First-principles data

We ran r2SCAN meta-GGA on the CaSc4O6(111) surface (space group #12) and found that its specific surface energy is 1.42 J/m². When the YPb2Ge(010) surface (space group #63) is calculated with r2SCAN meta-GGA, the specific surface energy is 0.22 J/m². We ran r2SCAN meta-GGA on the (113) face of Dy14In2O23(O2) (space group #1) and found that its specific surface energy is 1.04 J/m². When the Ca19Pb3HgSn6As8Se16(0001) surface (space group #166) is calculated with r²SCAN+rVV10, the specific surface energy is 0.22 J/m². When the La8PdTa6MoO32(100) surface (space group #1) is calculated with r2SCAN meta-GGA, the specific surface energy is 1.04 J/m². We ran r2SCAN meta-GGA on the YRu2B2(010) surface (space group #70) and found that its specific surface energy is 2.14 J/m². When the (01-11) surface of Zr4W3Re5 (space group R-3m) is calculated with r2SCAN meta-GGA, the specific surface energy is 3.11 J/m². We ran r2SCAN meta-GGA on the Ra4Nb6O13(001) surface (space group #75) and found that its specific surface energy is 0.58 J/m². When the alluaudite-like Na3In2(PO4)3(110) surface is calculated with r2SCAN meta-GGA, the specific surface energy is 0.66 J/m². When the (1-11) surface of Hf2Zr4SiBr12 (space group P-1) is calculated with r²SCAN+rVV10 (remark: perhaps lowered by a distortion), the specific surface energy is 0.32 J/m². When the (0001) surface of Zr16Al4C13S7 (space group P3m1) is calculated with r2SCAN meta-GGA, the specific surface energy is 0.04 J/m². We ran DFT (PBEsol) on the (110) surface of HfZr2N3 (space group I4/mmm) and found that its specific surface energy is 1.63 J/m². We ran r2SCAN meta-GGA on the Mo4Si7(101) surface (space group #116) and found that its specific surface energy is 2.03 J/m². We ran r2SCAN meta-GGA on the La3InN2(11-21) surface (space group #194) and found that its specific surface energy is 0.71 J/m². We ran r2SCAN meta-GGA on the (11-2) surface of Al2SiO5 (space group C2/m) and found that its specific surface energy is 0.82 J/m². When the Ga2AsTe(0001) surface (space group #164) is calculated with r²SCAN+rVV10, the specific surface energy is 0.13 J/m². When the Li3VSe4(001) surface (space group #121) is calculated with r2SCAN meta-GGA (remark: may be polar), the specific surface energy is 0.83 J/m². We ran r2SCAN meta-GGA on the Mg6Hf9N16(311) surface (space group #12) and found that its specific surface energy is 1.38 J/m². When the (131) surface of Na2Fe3O6 (space group C2/m) is calculated with r²SCAN+U+rVV10, the specific surface energy is 0.80 J/m². When the AgNbO3(11-20) surface (space group #161) is calculated with DFT (PBEsol), the specific surface energy is 0.85 J/m². When the UHf3C4(021) surface (space group #65) is calculated with DFT (PBEsol), the specific surface energy is 1.75 J/m². We ran r2SCAN meta-GGA on the Ti10O19(010) surface (space group #2) and found that its specific surface energy is 1.11 J/m². We ran r²SCAN+rVV10 on the Ru2ZnSn(110) surface (space group #123) and found that its specific surface energy is 1.81 J/m². When the Rb2Si4O9(0001) surface (space group #176) is calculated with r2SCAN meta-GGA, the specific surface energy is 1.22 J/m². We ran r2SCAN meta-GGA on the ScPtP(30-32) surface (space group #189) and found that its specific surface energy is 1.20 J/m². When the ThSe(105) surface (space group #109) is calculated with r²SCAN+rVV10, the specific surface energy is 1.22 J/m². When the Sr2PdBON(110) surface (space group #129) is calculated with r²SCAN+rVV10, the specific surface energy is 0.89 J/m². When the (10-10) surface of CoAuO2 (space group P63/mmc) (no spin) is calculated with r²SCAN+U, the specific surface energy is 1.33 J/m². When the Ca2Pd3Ag14(21-31) surface (space group #166) is calculated with r2SCAN meta-GGA, the specific surface energy is 1.02 J/m². When the ScInTe2(0001) surface (space group #166) is calculated with r2SCAN meta-GGA, the specific surface energy is 0.14 J/m². We ran r2SCAN meta-GGA on the (0001) surface of Ga2Ti4N3 (space group P-3m1) and found that its specific surface energy is 1.07 J/m². We ran r2SCAN meta-GGA on the (112) surface of VNiB3 (space group Pmma) (no spin) and found that its specific surface energy is 2.10 J/m².